At the HSEsol level, rhombohedral CuLaO$_{3}$ in R-3c, #167 shows an electronic density of states near the Fermi level (within about 0.4 eV) of 0.190 states/eV per atom.
According to r2SCAN-L, a neutral Hf vacancy defect (site 1 of 3) in rhombohedral Hf$_{2}$Se$_{3}$ in R-3, #148 (30-atom supercell) has an electronic density of states near the Fermi level (within about 0.4 eV) of 0.390 states/eV per atom.
According to HSEsol, In substituting for Si in PtPdSi in P4/nmm (1 in 8) has an electronic density of states near the Fermi level (within about 0.4 eV) of 0.107 states/eV per atom.
At the DFT-PBEsol level, a neutral Y antisite on the Sb site in tetragonal Pd$_{4}$Sb$_{2}$Y in P4$_{2}$/mnm, #136 (28-atom supercell) shows an electronic density of states near the Fermi level (within about 0.4 eV) of 0.466 states/eV per atom.